At the PET-MAD-S 1.6 (machine-learned potential) level, ZrSi [F-43m] shows an energy relative to the Pnma phase of 1426 meV atom⁻¹. At the MACE-MPA-0 (machine-learned potential) level, BaNbPO2 [P4/mmm] shows a volume of 17.6 Å^3/atom. At the GGA-PBE level, Ba2CaTeO6 [Fm-3m] (remark: doubtful) shows a reciprocal of the direction-averaged inverse hole effective mass of 1.594 m_e. According to HSE06@PBE, SbB5N6 [Cm] has a calculated band-gap energy of 3.85 eV. According to GGA-PBE, VNbO4 [Cmmm] (+1% biaxial strain in the (001) plane) has a volume of 11.3 Å^3/atom. According to PET-MAD-S 1.6 (machine-learned potential), ordered W0.25Mo0.75N [P-3m1] has a K_0 of 281 GPa. According to GGA-PBEsol, SrPbSe2 [R-3m] has a formation enthalpy of -1.29 eV/atom. According to PET-OMAD-S (machine-learned potential), InAlO3 [P63/mmc] has a volume of 10.9 Å^3/atom.